DFT results

r²SCAN on HSE06 geometries gives interstitial C in zinc-blende SiGe [F-43m] (an ordered alloy, charge +1, spin 1/2, about C2v symmetry) (remark: sensitive to the k-mesh) a net unpaired spin on all carbon atoms combined of 0.55 electrons, a net unpaired spin on all germanium atoms combined of 0.25 electrons and a net unpaired spin on all silicon atoms combined of 0.20 electrons.
r²SCAN gives in-plane diffusion of N in the Σ = 7 (321)[-111] symmetric tilt grain boundary of Rh (fcc) (remark: this method missed its lab check) an Em(N_i) along [-111] of 0.74 eV and an Em(N_i) along [1-45] of 0.87 eV.
detailed balance with unit sticking on rev-vdW-DF2 predicts that CH3C(CH2)CH3 adsorbed on Al-terminated γ-TiAl(110) (remark: this method missed its lab check on binding energies) has a log10 of the thermal desorption rate constant k_des in s⁻¹ at 200 °C of 10.9, a log10 of the thermal desorption rate constant k_des in s⁻¹ at 300 °C of 11.6 and a log10 of the thermal desorption rate constant k_des in s⁻¹ at 400 °C of 12.2.
r²SCAN-D4//ωB97X-D3(BJ) predicts that the gas-phase dissociative electron attachment e⁻ + CH2FCH=CH2 → C2H3 + CH2F⁻ (parent molecule: 3-fluoropropene) (remark: not checked against measurements) has a thermochemical threshold at 0 K of 3.99 eV.
LDA gives layered hexagonal phase of GaN with a scandium cation fraction of 16.7%, constrained to stay flat (-1% biaxial strain relative to the wurtzite phase's (0001) plane, one Ga40Sc8N48 SQS cell) (remark: not checked against measurements) a ΔE relative to the wurtzite film of 504.1 meV per formula unit.
r²SCAN+rVV10//rev-vdW-DF2 predicts that adsorbed C2H4 on the Si-terminated (011) facet of IrSi (axes chosen so that b < a < c) (remark: the same calculation in rev-vdW-DF2 missed its lab check on binding energies) has a Gibbs free energy change on adsorption (harmonic) at 200 °C and 10 Pa of -0.16 eV, a Gibbs free energy change on adsorption (harmonic) at 300 °C and 10 Pa of 0.09 eV and a Gibbs free energy change on adsorption (harmonic) at 400 °C and 10 Pa of 0.35 eV.
optB88-vdW//rev-vdW-DF2 predicts that the reaction Ru(Me-amd)2(CO)2* + O* → Ru(Me-amd)(CO)2* + CH3NC(CH3)(O)NCH3* on Ru(0001) (Me-amd: N,N'-dimethylacetamidinate) (remark: the same calculation in rev-vdW-DF2 missed its lab check; only an estimate, as no saddle converged) has an E_act vs. separately adsorbed reactants of 1.24 eV.
HISS gives N occupying the oxygen site in a-Ga2O3 (O site, d(Ga–O) = 1.86, 1.89, 1.96 Å in the defect-free cell) (remark: a learned potential made the glass; not checked against measurements, and a related check on crystals missed; one site in one model) an O vacancy filling energy relative to ½N2 (q = 0 empty, q = -1 filled, EF at the CBM, negative if exothermic) of -1.91 eV and an O vacancy filling energy relative to ½N2 (q = +2 empty, q = -1 filled, EF at the CBM, negative if exothermic) of -4.03 eV.